First-principles data

When Mg2Ir (Cmcm) is calculated with r2SCAN, the imaginary part of the dielectric constant due to interband transitions at 3 eV is 12 and the imaginary part of the dielectric constant due to interband transitions at 5 eV is 6.6.
When Ca3Si5 (Fdd2) is calculated with r2SCAN, the imaginary part of the dielectric constant due to interband transitions at 3 eV is 13 and the imaginary part of the dielectric constant due to interband transitions at 5 eV is 8.2.
We ran r2SCAN on Y5Pd4In (P4/mmm) and found that its imaginary part of the dielectric constant due to interband transitions at 3 eV is 7.2 and its imaginary part of the dielectric constant due to interband transitions at 5 eV is 9.6.
When GaPt6Si (I-42m, no. 121) is calculated with r2SCAN, the imaginary part of the dielectric constant due to interband transitions at 3 eV is 16 and the imaginary part of the dielectric constant due to interband transitions at 5 eV is 8.6.
When Zr2PSe2 (R-3m, no. 166) is calculated with r2SCAN+rVV10, the imaginary part of the dielectric constant due to interband transitions at 0.5 eV is 1.2, the imaginary part of the dielectric constant due to interband transitions at 0.75 eV is 9.8, the imaginary part of the dielectric constant due to interband transitions at 1 eV is 9.6, the imaginary part of the dielectric constant due to interband transitions at 1.25 eV is 8.3, the imaginary part of the dielectric constant due to interband transitions at 1.5 eV is 7.2 and the imaginary part of the dielectric constant due to interband transitions at 2 eV is 9.5.
We ran r2SCAN on CuNi2V (P4/mmm, no. 123) and found that its imaginary part of the dielectric constant due to interband transitions at 3 eV is 20 and its imaginary part of the dielectric constant due to interband transitions at 5 eV is 6.9.
When Pd4Ca3Sb4 (Immm, no. 71) is calculated with r2SCAN, the imaginary part of the dielectric constant due to interband transitions at 0.5 eV is 25, the imaginary part of the dielectric constant due to interband transitions at 0.75 eV is 19, the imaginary part of the dielectric constant due to interband transitions at 1 eV is 16, the imaginary part of the dielectric constant due to interband transitions at 1.25 eV is 12, the imaginary part of the dielectric constant due to interband transitions at 1.5 eV is 11 and the imaginary part of the dielectric constant due to interband transitions at 2 eV is 12.
We ran r2SCAN on NiCa2Ge3 (Fmmm, no. 69) and found that its imaginary part of the dielectric constant due to interband transitions at 0.5 eV is 35, its imaginary part of the dielectric constant due to interband transitions at 0.75 eV is 33, its imaginary part of the dielectric constant due to interband transitions at 1 eV is 14, its imaginary part of the dielectric constant due to interband transitions at 1.25 eV is 9.1, its imaginary part of the dielectric constant due to interband transitions at 1.5 eV is 9.1 and its imaginary part of the dielectric constant due to interband transitions at 2 eV is 13.
We ran r2SCAN on BiPd6O8 (Fm-3m) and found that its imaginary part of the dielectric constant due to interband transitions at 0.5 eV is 0.12, its imaginary part of the dielectric constant due to interband transitions at 0.75 eV is 0.10, its imaginary part of the dielectric constant due to interband transitions at 1 eV is 0.20, its imaginary part of the dielectric constant due to interband transitions at 1.25 eV is 1.7, its imaginary part of the dielectric constant due to interband transitions at 1.5 eV is 7.7 and its imaginary part of the dielectric constant due to interband transitions at 2 eV is 7.1.
We ran r2SCAN on Sc6NS5 (C2/m) and found that its imaginary part of the dielectric constant due to interband transitions at 0.5 eV is 40, its imaginary part of the dielectric constant due to interband transitions at 0.75 eV is 32, its imaginary part of the dielectric constant due to interband transitions at 1 eV is 26, its imaginary part of the dielectric constant due to interband transitions at 1.25 eV is 14, its imaginary part of the dielectric constant due to interband transitions at 1.5 eV is 7.5 and its imaginary part of the dielectric constant due to interband transitions at 2 eV is 4.5.
When InAu6Y (Pmm2, no. 25) is calculated with r2SCAN, the imaginary part of the dielectric constant due to interband transitions at 3 eV is 8.8 and the imaginary part of the dielectric constant due to interband transitions at 5 eV is 6.1.
We ran r2SCAN on Mn2LuSi2 (I4/mmm, no. 139) and found that its imaginary part of the dielectric constant due to interband transitions at 3 eV is 14 and its imaginary part of the dielectric constant due to interband transitions at 5 eV is 8.0.
When FePd6Au (P4/mmm) is calculated with r2SCAN, the imaginary part of the dielectric constant due to interband transitions at 3 eV is 11 and the imaginary part of the dielectric constant due to interband transitions at 5 eV is 5.0.
We ran r2SCAN on NpB12 (Fm-3m, no. 225) and found that its imaginary part of the dielectric constant due to interband transitions at 0.5 eV is 11, its imaginary part of the dielectric constant due to interband transitions at 0.75 eV is 11, its imaginary part of the dielectric constant due to interband transitions at 1 eV is 13, its imaginary part of the dielectric constant due to interband transitions at 1.25 eV is 11, its imaginary part of the dielectric constant due to interband transitions at 1.5 eV is 11 and its imaginary part of the dielectric constant due to interband transitions at 2 eV is 17.
When Ga2Pt3As (Cmcm, no. 63) is calculated with r2SCAN, the imaginary part of the dielectric constant due to interband transitions at 0.5 eV is 103, the imaginary part of the dielectric constant due to interband transitions at 0.75 eV is 55, the imaginary part of the dielectric constant due to interband transitions at 1 eV is 37, the imaginary part of the dielectric constant due to interband transitions at 1.25 eV is 28, the imaginary part of the dielectric constant due to interband transitions at 1.5 eV is 19 and the imaginary part of the dielectric constant due to interband transitions at 2 eV is 12.
We ran r2SCAN+rVV10 on RhPt2Se6 (C2/m, no. 12) and found that its imaginary part of the dielectric constant due to interband transitions at 3 eV is 17 and its imaginary part of the dielectric constant due to interband transitions at 5 eV is 5.7.